First-principles data

KLiPtTe₂ (space group #11) | r2SCAN+rVV10 | cell volume per atom: 28.4 Å³/atom
PtRb₂S₇ (space group #11) | r2SCAN+rVV10 | computed Eg^dir: 1.13 eV
AuI₂Rb (space group #15) | r2SCAN+rVV10 | formation energy: -0.84 eV per atom
Cd2AsCl2 (space group P21/c) | hybrid DFT (HSE06) | computed Eg^dir: 2.08 eV
F₃NaV (space group #167) | r2SCAN+U+rVV10 fit to orders, Monte Carlo | T_N (fit to magnetic configurations): 26 K
corderoite (Cl₂Hg₃S₂) | hybrid DFT (HSE06) | computed band gap Eg: 3.15 eV [experimental value: band gap 2.56 eV (indirect)]
triberyllium dinitride (space group #166) | DFT (r2SCAN) | magnetic moment: 0.00 μB/atom
Ba₂InO₅Y (space group #46) | hybrid DFT (HSE06) | computed Eg^dir: 3.37 eV